Computed values

## Fe-Co-Ni compound Fe3CoNi2 (Pmmm), at a pressure of 7.5 GPa
r2SCAN results
magnetization M: 1.90 μB/atom